First-principles data

With r2SCAN + spin-orbit coupling, we obtain for RbIn(SeO<sub>4</sub>)<sub>2</sub> (R-3, No. 148) a valence-band spin-splitting energy of 0.00 meV, a valence-band spin-splitting coefficient α of 0.00 eV Å, an energy separation of the spin-split conduction bands of 0.00 meV and a linear spin-splitting coefficient of the conduction band of 0.00 eV Å. With r²SCAN, we obtain for RbK4Pu3O12 (Im-3m) a magnetic polarization J of 0.10 T.